Calculated properties

With WC, we obtain for a neutral N vacancy (next to 3 Al and 1 Ga) in Ga2AlN2P (P3m1) (24-atom cell, from the pure elements) (remark: doubtful: it includes the strain energy of another functional's geometry) a defect formation enthalpy ΔH<sub>f</sub> of 4.47 eV.

With PET-OMat-S+D3(BJ) (machine-learned potential), we obtain for a neutral Hg-on-Ti antisite in Ti2HgBr4 (C2/m) (28-atom cell, from the pure elements) a defect formation enthalpy ΔH<sub>f</sub> of 2.69 eV.

With r²SCAN, we obtain for the neutral rhodium vacancy (V<sub>Rh</sub>) in RhRuLaAs<sub>2</sub> (#119) (relative to the pure elements, supercell of 25 atoms) a defect formation enthalpy ΔH<sub>f</sub> of 0.94 eV.

Calculations on a neutral Al-on-In antisite in InAl3N4 (P21) (32-atom cell, from the pure elements) with MACE-MPA-0 (machine-learned potential) yield a defect formation enthalpy ΔH<sub>f</sub> of -2.91 eV.

Calculations on the neutral bismuth self-interstitial (Bi<sub>i</sub>) in BiCoLa<sub>2</sub>Ca (#123) (relative to the pure elements, supercell of 30 atoms) with HSE06 (remark: doubtful: it includes the strain energy of another functional's geometry) yield a defect formation enthalpy ΔH<sub>f</sub> of 1.54 eV.

Calculations on the neutral platinum self-interstitial (Pt<sub>i</sub>) in ZnAu<sub>2</sub>PtBa<sub>6</sub> (#146) (relative to the pure elements, supercell of 30 atoms) with PET-OMat-S (machine-learned potential) yield a defect formation enthalpy ΔH<sub>f</sub> of -1.39 eV.

With HSE06, we obtain for the neutral scandium vacancy (V<sub>Sc</sub>) (next to 2 Al, 4 In and 6 Sc) in AlIn<sub>2</sub>Sc<sub>5</sub> (#139) (relative to the pure elements, supercell of 32 atoms) (remark: doubtful: it includes the strain energy of another functional's geometry) a defect formation enthalpy ΔH<sub>f</sub> of 1.34 eV.

Calculations on the neutral silicon vacancy (V<sub>Si</sub>) (site 6 of 13) in ordered Sn<sub>0.1875</sub>Si<sub>0.8125</sub> (#8) (Si-rich environment, 48 atoms per supercell) with PBEsol yield a defect formation enthalpy ΔH<sub>f</sub> of 0.97 eV.

Calculations on a neutral germanium-on-tin antisite defect (Ge<sub>Sn</sub>) in ordered Sn<sub>0.125</sub>Ge<sub>0.75</sub>Si<sub>0.125</sub> (#146) (relative to the pure elements, supercell of 32 atoms) with r²SCAN yield a defect formation enthalpy ΔH<sub>f</sub> of -0.06 eV.

Calculations on the neutral zinc self-interstitial (Zn<sub>i</sub>) in ZnAu<sub>8</sub>Hf<sub>2</sub> (#12) (relative to the pure elements, supercell of 33 atoms) with r²SCAN yield a defect formation enthalpy ΔH<sub>f</sub> of 0.48 eV.

Calculations on the neutral lithium vacancy (V<sub>Li</sub>) in LiHSe (#9) (relative to the pure elements, supercell of 72 atoms) with WC (remark: doubtful: it includes the strain energy of another functional's geometry) yield a defect formation enthalpy ΔH<sub>f</sub> of 3.40 eV.

Calculations on the neutral sulfur self-interstitial (S<sub>i</sub>) in B1 NpS (S-rich environment, 32 atoms per supercell) with rMS-RPBEl (remark: doubtful: it includes the strain energy of another functional's geometry) yield a defect formation enthalpy ΔH<sub>f</sub> of 1.61 eV.

With PBEsol, we obtain for a neutral niobium-on-cobalt antisite defect (Nb<sub>Co</sub>) in NiCoRuNb (#47) (relative to the pure elements, supercell of 32 atoms) a defect formation enthalpy ΔH<sub>f</sub> of 0.81 eV.

Calculations on a neutral Pd-on-In antisite (8-fold site) in MgPd4In3 (I4/mmm) (32-atom cell, from the pure elements) with MS-B86bl (remark: doubtful: it includes the strain energy of another functional's geometry) yield a defect formation enthalpy ΔH<sub>f</sub> of 0.82 eV.

Calculations on the neutral calcium vacancy (V<sub>Ca</sub>) in ordered Sr<sub>0.5</sub>Ca<sub>0.5</sub>S<sub>0.5</sub>Se<sub>0.5</sub> (#160) (relative to the pure elements, supercell of 28 atoms) with PBEsol yield a defect formation enthalpy ΔH<sub>f</sub> of 7.05 eV.

Calculations on a neutral aluminum-on-calcium antisite defect (Al<sub>Ca</sub>) (4-fold site) in AlZnCa<sub>4</sub> (#123) (relative to the pure elements, supercell of 24 atoms) with r²SCAN+D3(BJ) yield a defect formation enthalpy ΔH<sub>f</sub> of -0.05 eV.

Calculations on the neutral zinc vacancy (V<sub>Zn</sub>) (next to 1 Ti and 10 Zn) in Zn<sub>6</sub>Ti (#166) (Zn-rich environment, 28 atoms per supercell) with MACE-MPA-0 (machine-learned potential) yield a defect formation enthalpy ΔH<sub>f</sub> of 0.89 eV.

With r²SCAN, we obtain for the neutral aluminum vacancy (V<sub>Al</sub>) (site 1 of 6) in ordered Sc<sub>0.125</sub>Ga<sub>0.125</sub>Al<sub>0.75</sub>N (#6) (relative to the pure elements, supercell of 32 atoms) (remark: doubtful: the cell, or its vacuum, may be too small for this result) a defect formation enthalpy ΔH<sub>f</sub> of 8.66 eV.

Calculations on the neutral oxygen vacancy (Vac<sub>O</sub>) (site 2 of 4) in V<sub>2</sub>Al<sub>2</sub>O<sub>7</sub> (#15) (relative to the pure elements, supercell of 44 atoms) with PBEsol (remark: doubtful) yield a defect formation enthalpy ΔH<sub>f</sub> of 6.69 eV.

Calculations on the neutral palladium vacancy (V<sub>Pd</sub>) (next to 3 Lu and 6 Sn) in SnPdLu (#157) (relative to the pure elements, supercell of 27 atoms) with r²SCAN+SOC (remark: doubtful: it includes the strain energy of another functional's geometry) yield a defect formation enthalpy ΔH<sub>f</sub> of 1.97 eV.

Calculations on the neutral sulfur self-interstitial (S<sub>i</sub>) in AuLaS<sub>2</sub> (#7) (relative to the pure elements, supercell of 32 atoms) with r²SCAN yield a defect formation enthalpy ΔH<sub>f</sub> of 0.08 eV.

Calculations on the neutral phosphorus self-interstitial (P<sub>i</sub>) in Al<sub>2</sub>Ga<sub>4</sub>P<sub>3</sub>As<sub>3</sub> (#6) (relative to the pure elements, supercell of 24 atoms) with r²SCAN+D3(BJ) (remark: doubtful: it includes the strain energy of another functional's geometry) yield a defect formation enthalpy ΔH<sub>f</sub> of 3.24 eV.

With PBEsol, we obtain for the neutral strontium vacancy (V<sub>Sr</sub>) in ScSr<sub>2</sub>SbO<sub>6</sub> (#87) (relative to the pure elements, supercell of 30 atoms) (remark: doubtful) a defect formation enthalpy ΔH<sub>f</sub> of 9.30 eV.

Calculations on a neutral scandium-on-iridium antisite defect (Sc<sub>Ir</sub>) (site 1 of 3) in PtIr<sub>5</sub>Sc<sub>6</sub> (#65) (relative to the pure elements, supercell of 36 atoms) with PET-OMAD-S (machine-learned potential) yield a defect formation enthalpy ΔH<sub>f</sub> of 2.16 eV.